DFT results

r2SCAN+rVV10 run on clean (111) surface of Ni, reaction N2H4 → NHNH2* + H* (dissociative adsorption), 0.83 nm² simulation cell (remark: not checked against measurements) finished: adsorption energy prior to reaction, negative for binding = -1.45 eV, E(product) − E(separated reactants) = -2.00 eV